First-principles data

Calculations on electrons in AlTaO4 in Pbcn with r2SCAN + spin-orbit coupling yield a Seebeck coefficient S at T = 600 K and doping concentration 1e+18 cm⁻³ of -696 μV/K, a Seebeck coefficient S at T = 600 K and doping concentration 1e+19 cm⁻³ of -498 μV/K, a Seebeck coefficient S at T = 600 K and doping concentration 1e+20 cm⁻³ of -301 μV/K and a Seebeck coefficient S at T = 600 K and doping concentration 1e+21 cm⁻³ of -115 μV/K.